Simulation summary

| formula | case | functional | remark | net areal density of Mo atoms added per cycle at 100 °C [atoms/nm²] | net areal density of Mo atoms added per cycle at 200 °C [atoms/nm²] | net areal density of Mo atoms added per cycle at 300 °C [atoms/nm²] |
|---|---|---|---|---|---|---|
| thermal ALD of Mo on Mo(110) from MoO2Br2, then SiH(CH3)3 | doses: 10 Pa for 2 s then 100 Pa for 10 s, with 5 s purges | a mean-field microkinetic model on rev-vdW-DF2 (worse than guessing on published processes) | this model missed its lab check; some by-products' volatility is assumed; saturation is unsure, as dense layers rebuild the surface; no growth of Mo, with solid C favoured; that may be false, as this functional puts deposition too far uphill | 0.00 | 0.00 | 0.00 |